Calculated properties

Formula & System & Functional & Remark & Log10 of the rate constant of crossing the barrier in s⁻¹ (from the adsorbed state, 100 °C) & Log10 of the rate constant of crossing the barrier in s⁻¹ (from the adsorbed state, 200 °C) & Log10 of the rate constant of crossing the barrier in s⁻¹ (from the adsorbed state, 300 °C) & Log10 of the rate constant of crossing the barrier in s⁻¹ (from the adsorbed state, 400 °C) \\
\hline
α-cristobalite SiO$_2$(101) at a hydroxyl coverage of 4.9 nm⁻² (one OH per silanol Si) & reaction Si-O-H* + SiH(NMe2)3 → Si-O-SiH(NMe2)2* + HNMe2 (next cycle's ligand exchange; following O-H* + SiCl4 → O-SiCl3* + HCl and then O-SiCl3* + H2O → O-SiCl2(OH)* + HCl and then O-SiCl2(OH)* + H2O → O-SiCl(OH)2* + HCl and then O-SiCl(OH)2* + H2O → O-Si(OH)3* + HCl; the grafted Si is bonded to one O of the surface), periodic cell with a 1.63 nm² cross section & transition-state theory on rev-vdW-DF2//r2SCAN+rVV10 & r2SCAN+rVV10 missed its lab check on barriers & 4.2 & 6.0 & 7.2 & 8.1 \\